Simulation summary

[PBE] CuAl2 (P-3m1), on the lattice of NiAl2 (remark: doubtful): Fermi velocity averaged over the Fermi surface = 10.20 10⁵ m/s
[r²SCAN+D3(BJ)] Ag₃Sn (Pm3̄m, cubic) (remark: doubtful): Fermi velocity averaged over the Fermi surface = 12.31 10⁵ m/s
[r²SCAN] PdAg (P4/mmm, tetragonal), cell parameters taken from PdZn: Fermi velocity averaged over the Fermi surface = 6.278 10⁵ m/s
[r²SCAN] α′-Ag3In (Pm-3m), -0.5% biaxial strain in the (001) plane: Fermi velocity averaged over the Fermi surface = 12.56 10⁵ m/s, intraband plasma frequency ω_p (isotropic average) = 8.552 eV, in-plane Drude plasma frequency = 8.567 eV, bare c-axis plasma frequency ω_p,c = 8.523 eV, ⟨ρλ⟩ (orientational average) = 9.193 10⁻¹⁶ Ω m², bulk resistivity × MFP, basal plane = 9.115 10⁻¹⁶ Ω m²
[optB86b-vdW] B2 CoAl (Pm-3m), -2% uniaxial strain along [001] (remark: doubtful): Fermi velocity averaged over the Fermi surface = 2.863 10⁵ m/s
[r²SCAN] Hf2CuAl (Fm-3m): Fermi velocity averaged over the Fermi surface = 3.089 10⁵ m/s, intraband plasma frequency ω_p (isotropic average) = 2.629 eV, ⟨ρλ⟩ (orientational average) = 27.66 10⁻¹⁶ Ω m²
[LDA] AgAl3 (R-3m), on the lattice of NiAl3 (remark: doubtful): Fermi velocity averaged over the Fermi surface = 9.449 10⁵ m/s
[r²SCAN] CrB-type CaSi (Cmcm), at 8 GPa (remark: doubtful): Fermi velocity averaged over the Fermi surface = 3.589 10⁵ m/s
[PBE] antimony monoiodide (P6₃/mmc, hexagonal) (remark: doubtful): Fermi velocity averaged over the Fermi surface = 6.780 10⁵ m/s
[r²SCAN] CdIn₂ (Fm3̄m, cubic) (remark: doubtful): Fermi velocity averaged over the Fermi surface = 13.62 10⁵ m/s
[PBEsol] D022 vanadium trialuminide, -2.4% uniaxial strain parallel to [110]: Fermi velocity averaged over the Fermi surface = 2.175 10⁵ m/s, E_strain = 8.352 meV/atom, σ (uniaxial, tension positive) = -8.017 GPa
[r²SCAN] L10 NiCu (P4/mmm, tetragonal): Fermi velocity averaged over the Fermi surface = 3.221 10⁵ m/s
[vdW-DF-cx] NiAs-type ZrTe (P63/mmc) (remark: doubtful): Fermi velocity averaged over the Fermi surface = 3.122 10⁵ m/s
[LDA] AuPd₂In (P3̄m1, trigonal), cell parameters taken from AuAg₂In (remark: doubtful): Fermi velocity averaged over the Fermi surface = 5.792 10⁵ m/s
[vdW-DF-cx] InAlNSb (R3m, rhombohedral) (remark: doubtful): Fermi velocity averaged over the Fermi surface = 4.297 10⁵ m/s
[PBEsol] hexagonal close-packed lutetium: Fermi velocity averaged over the Fermi surface = 3.168 10⁵ m/s, intraband plasma frequency ω_p (isotropic average) = 4.405 eV, in-plane Drude plasma frequency = 3.735 eV, bare c-axis plasma frequency ω_p,c = 5.505 eV, ⟨ρλ⟩ (orientational average) = 9.383 10⁻¹⁶ Ω m², bulk resistivity × MFP, basal plane = 13.43 10⁻¹⁶ Ω m²
[PBE] hcp Zn (P63/mmc): Fermi velocity averaged over the Fermi surface = 13.88 10⁵ m/s, intraband plasma frequency ω_p (isotropic average) = 9.048 eV, in-plane Drude plasma frequency = 8.466 eV, bare c-axis plasma frequency ω_p,c = 10.11 eV, ⟨ρλ⟩ (orientational average) = 9.366 10⁻¹⁶ Ω m², bulk resistivity × MFP, basal plane = 10.38 10⁻¹⁶ Ω m²; vs experiment: plasma energy 10 eV
[PBEsol] B2 PdCu, +2% uniaxial strain parallel to [110]: Fermi velocity averaged over the Fermi surface = 3.634 10⁵ m/s, intraband plasma frequency ω_p (isotropic average) = 5.942 eV, ⟨ρλ⟩ (orientational average) = 8.632 10⁻¹⁶ Ω m², E_strain = 2.255 meV/atom, σ (uniaxial, tension positive) = 2.725 GPa
[LDA] YC2 (P6/mmm) (remark: doubtful): Fermi velocity averaged over the Fermi surface = 6.643 10⁵ m/s
[PBEsol] niccolite (nickel arsenide) (remark: doubtful): Fermi velocity averaged over the Fermi surface = 5.382 10⁵ m/s
[r²SCAN] TaSi (Pm-3m) (remark: doubtful): Fermi velocity averaged over the Fermi surface = 5.095 10⁵ m/s
[PBE] MgAl (Fd3̄m, cubic), cell parameters taken from LiAl (remark: doubtful): Fermi velocity averaged over the Fermi surface = 10.17 10⁵ m/s
[PBEsol] 1T-NbTe2 (P-3m1) (remark: doubtful): Fermi velocity averaged over the Fermi surface = 4.578 10⁵ m/s
[r²SCAN] cobalt(II) telluride (P6₃/mmc, hexagonal): Fermi velocity averaged over the Fermi surface = 3.603 10⁵ m/s